Calculated properties

Crystal, Space group, Case, Functional, Remark, Result
SiC, P63mc, "Si on C's site at the Si core of the basal 90° Shockley partial, 4H polytype, Burgers vector 1/3⟨1-100⟩, line along ⟨11-20⟩, glide plane (0001), core structure: glide set, with the single-period reconstruction, one defect per 12.3 Å of line", HSE06 on r²SCAN geometries, the same calculation in r2SCAN missed its lab check in Si, binding energy to the dislocation in charge state 0 (positive = attractive) 2.38 eV; binding energy to the dislocation in charge state +1 (positive = attractive) 3.11 eV
Si, Fd-3m, "Zr on Si's site at the Frank partial of interstitial type, Burgers vector 1/3⟨111⟩, line along ⟨110⟩, fault plane (111), core structure: 5/7 ring, with every atom fourfold, one defect per 15.4 Å of line", r2SCAN, this method missed its lab check, binding energy to the dislocation in charge state 0 (positive = attractive) 2.22 eV
cubic gallium arsenide, F-43m, "O substituting for As at the Ga core of the full 60° dislocation, Burgers vector 1/2⟨110⟩, line along ⟨110⟩, glide plane (111), core structure: glide set, with a 5/7 ring and a single period, one defect per 16.0 Å of line", dielectric-dependent r²SCAN hybrid on r²SCAN geometries, "the same calculation in r2SCAN missed its lab check in Si; includes the potential of a charged line, which depends on the cell", "binding energy to the dislocation (positive = attractive) for a mid-gap Fermi level, charge state -1 at the core and +1 in the bulk 1.62 eV"
Zr, P63/mmc, "interstitial N at the prismatic ⟨a⟩ edge dislocation, Burgers vector 1/3⟨11-20⟩, line along [0001], glide plane (1-100), one defect per 10.2 Å of line", r²SCAN on PBEsol geometries, this method missed its lab check in other metals, "defect–dislocation binding energy, positive for attraction 0.11 eV"
cubic gallium antimonide, F-43m, "V_Ga at the Ga core of the 90° Shockley partial dislocation, Burgers vector 1/6⟨112⟩, line along ⟨110⟩, glide plane (111), core structure: glide set, with the double-period reconstruction, one defect per 17.3 Å of line", r2SCAN, "this method missed its lab check in Si; includes the potential of a charged line, which depends on the cell", "binding energy to the dislocation (positive = attractive) for a mid-gap Fermi level, charge state +1 at the core and -3 in the bulk 0.97 eV; binding energy to the dislocation in charge state -1 (positive = attractive) 0.90 eV"
cubic indium phosphide, F-43m, "H_i at the P core of the full 60° dislocation, Burgers vector 1/2⟨110⟩, line along ⟨110⟩, glide plane (111), core structure: glide set, with a 5/7 ring and a single period, one defect per 16.7 Å of line", r2SCAN, "this method missed its lab check in Si; includes the potential of a charged line, which depends on the cell", binding energy to the dislocation in charge state +1 (positive = attractive) 1.48 eV
cubic gallium phosphide, F-43m, "As_Ga at the P core of the 90° Shockley partial dislocation, Burgers vector 1/6⟨112⟩, line along ⟨110⟩, glide plane (111), core structure: glide set, with the double-period reconstruction, one defect per 15.4 Å of line", r2SCAN, this method missed its lab check in Si, binding energy to the dislocation in charge state 0 (positive = attractive) 1.31 eV
AlN, P63mc, "interstitial N at the threading mixed (a+c) dislocation, Burgers vector 1/3⟨11-23⟩, line along [0001], glide plane (1-100), lowest core structure found, one defect per 10.0 Å of line", dielectric-dependent r²SCAN hybrid on r²SCAN geometries, "the same calculation in r2SCAN missed its lab check in Si; the core shifts or is rebuilt, so it depends on the defects' spacing; may not be converged with the cell's size", binding energy to the dislocation in charge state -1 (positive = attractive) 4.93 eV
cubic germanium, Fd-3m, "substitutional Ag on the Ge site at the 90° Shockley partial dislocation, Burgers vector 1/6⟨112⟩, line along ⟨110⟩, glide plane (111), core structure: glide set, with the single-period reconstruction, one defect per 16.1 Å of line", r2SCAN, this method missed its lab check in Si, binding energy to the dislocation in charge state -1 (positive = attractive) 1.36 eV; binding energy to the dislocation in charge state 0 (positive = attractive) 1.35 eV
Nb, Im-3m, "Ti on Nb's site at the 1/2⟨111⟩ edge dislocation, Burgers vector 1/2⟨111⟩, line along ⟨112⟩, glide plane (110), one defect per 8.0 Å of line", PBEsol, the same calculation in r2SCAN missed its lab check in other metals, "defect–dislocation binding energy, positive for attraction 0.30 eV"
cubic aluminum antimonide, F-43m, "Cu_i at the 30° Al-core Shockley partial, Burgers vector 1/6⟨112⟩, line along ⟨110⟩, glide plane (111), core structure: glide set, with its core atoms paired along the line, one defect per 17.5 Å of line", HSE06 on r²SCAN geometries, "the same calculation in r2SCAN missed its lab check in Si; includes the potential of a charged line, which depends on the cell", binding energy to the dislocation in charge state +1 (positive = attractive) 0.48 eV